amorphous In-Ga-Zn oxide (In:Ga:Zn = 3:2:1), O atom (bonded to 1 In, 1 Ga and 2 Zn; 2.70 Å from the defect) at an O vacancy (charge +2; the missing O was bonded to 1 In, 2 Ga and 1 Zn; nearest metals In at 2.3 Å, Ga at 2.3 Å, Ga at 2.4 Å, Zn at 2.9 Å and Ga at 3.0 Å)
functional: HSE06 on r2SCAN geometries
remark: such values missed their lab check; a learned potential made the glass
quadrupole coupling C_Q of ¹⁷O: 2.78 MHz

indium zinc oxide (amorphous, 1 In per 3 Zn), O atom (bonded to 2 In and 2 Zn; 2.61 Å from the defect) at an O vacancy holding one H (charge -1; as H on metal; the missing O was bonded to 1 In and 3 Zn; nearest metals Zn at 1.3 Å, In at 2.0 Å, Zn at 2.1 Å, Zn at 2.3 Å and Zn at 3.1 Å)
functional: LAK on r2SCAN geometries
remark: such values missed their lab check; a learned potential made the glass; it may ionize in a larger cell; metals trap two of the electrons, and in HSE06 such forms are almost never as stable as charge +1
quadrupole coupling C_Q of ¹⁷O: -2.33 MHz

amorphous InGaZnO4 (cooled at 270 K/ps), O atom (bonded to 1 In, 1 Ga and 2 Zn; 3.09 Å from the defect) at an O vacancy holding one H (charge -1; as H on metal; the missing O was bonded to 1 In, 1 Ga and 2 Zn; nearest metals Ga at 1.7 Å, Zn at 1.9 Å, In at 2.1 Å, Zn at 2.2 Å and Zn at 3.4 Å)
functional: LAK on r2SCAN geometries
remark: such values missed their lab check; a learned potential made the glass; metals trap two of the electrons, and in HSE06 such forms are almost never as stable as charge +1
quadrupole coupling C_Q of ¹⁷O: 3.69 MHz

amorphous In-Ga-Zn-O (In:Ga:Zn = 1:4:1), O atom (bonded to 2 Ga and 2 Zn at 1.89 to 2.10 Å), defect-free, quenched sample 7
functional: HSE06 on r2SCAN geometries
remark: such values missed their lab check; a learned potential made the glass
quadrupole coupling C_Q of ¹⁷O: 3.15 MHz